Calculated properties

Ta2VMnCo2 (C2/m)
functional: r²SCAN+rVV10
remark: doubtful
DOS within ~0.2 eV of EF: 0.875 states/eV per atom
DOS spin polarization near EF: -4.81 %
maximum local spin moment: 2.261 μ_B

MgCdV2O7 (C2)
functional: SCAN+rVV10
E_f: -2.5 eV/atom

MgGeP2 (I-42d)
functional: r2SCAN meta-GGA
length of lattice vector a: 5.765 Å
cell parameter along the c axis: 10.62 Å
ρ_calc: 2.991 g/cm3
mean distance to the closest neighbouring atom: 2.384 Å
average distance d_avg from P to the 4 nearest atoms: 2.436 Å
expt.: MgGeP2 (sphalerite, F-43m): density = 2.92 g/cm³ (298 K, X-ray)

ordered In0.5Al0.5P (No. 122), +1.5% biaxial strain parallel to (001)
functional: DFT (PBEsol)
volume per atom: 23 Å^3/atom